Calculated properties

ordered CsSnI0.5Cl2.5 (Amm2) was studied in r²SCAN+rVV10, where its density of states effective mass for electrons equals 0.62 m_0, its effective DOS Nc (T = 300 K) equals 1.2e+19 cm⁻³, its energy distance from the lowest conduction band to the next equals 0.12 eV, its effective hole mass equals 0.18 m_0, its hole DOS effective mass equals 0.19 m_0 and its NV (300 K) equals 2.1e+18 cm⁻³.